{"formula": "InGaPSb", "sg": "#25", "case": "+1% biaxial strain in the (001) plane", "xc": "PBE+D3(BJ)", "mean atomic volume [Å³ per atom]": 27.3}
{"formula": "TlGaPAs", "sg": "Pmm2", "case": "+2% uniaxial strain along [001]", "xc": "DFT-PBEsol", "remark": "without LO-TO splitting", "highest Γ-point phonon frequency [1/cm]": 309}
{"formula": "MnTi2PbO6 (manganese titanium lead oxide)", "sg": "#146", "xc": "DFT-r2SCAN", "remark": "doubtful: it includes the strain energy of another functional's geometry", "E_form [eV/atom]": -2.66}
{"formula": "SnS2 (tin disulfide)", "sg": "#72", "xc": "PET-OMAD-S+D3(BJ) (machine-learned potential)", "mean atomic volume [Å³ per atom]": 26.0}
{"formula": "Ti2Nb2Si3Ge", "sg": "#25", "xc": "PET-OMAD-S (machine-learned potential)", "remark": "doubtful: this method may have relaxed the cell to another structure than the given one", "mean atomic volume [Å³ per atom]": 15.5}
{"formula": "NbTi2MoN4", "sg": "P4/mmm", "case": "at 2 GPa", "xc": "PET-OMat-S (machine-learned potential)", "mean atomic volume [Å³ per atom]": 10.1}
{"formula": "YScAl2O6 (yttrium scandium aluminum oxide)", "sg": "#164", "xc": "DFT-r2SCAN", "mean atomic volume [Å³ per atom]": 11.1}
{"formula": "Sc2Ti2O7 (scandium titanium oxide)", "sg": "#12", "xc": "DFT-r2SCAN", "smallest first-neighbour distance of scandium [Å]": 2.055, "longest Sc–neighbour distance in the first coordination sphere [Å]": 2.173}